Computed values

compound	symmetry	case	theory	remark	top zone-centre optical mode [cm⁻¹]
CaAg2	Imma, #74	+3% (010) biaxial strain	PBEsol	without LO-TO splitting	202
Sr2ZnSbAs	Cmc21, #36	-	PBEsol	without LO-TO splitting	221
KScCdF6	P312, #149	-	HSE06	without LO-TO splitting	481
La2AgAu	R3m, #160	-	HSE06	without LO-TO splitting	108
Ag2HgSiS2Se2	Fmm2, #42	-	r2SCAN	without LO-TO splitting	480
SrSnBr6	Fm-3m, #225	-	PBEsol	without LO-TO splitting	198
Sr2ScBiO6	R-3, #148	-	MACE-MPA-0+D3(BJ) (machine-learned potential)	without LO-TO splitting	700
Lu2BiAsO8	C2, #5	+2.4% (001) biaxial strain	PBEsol	doubtful: the cells may differ in a second way, such as a distortion that only some of them made, so their differences needn't come from the stated change; without LO-TO splitting	758
CuBrCl	P21/m, #11	in the AgBrCl lattice	r²SCAN+D3(BJ)	without LO-TO splitting	264
Nb3V2Cr	Cmmm	+2.4% biaxial strain in the (001) plane	HSE06	without LO-TO splitting	275
Rb2K3AuO2Te	Pmm2, #25	-	r2SCAN	without LO-TO splitting	593
VW2MoSi8	P4/mmm, #123	-	PBEsol	without LO-TO splitting	439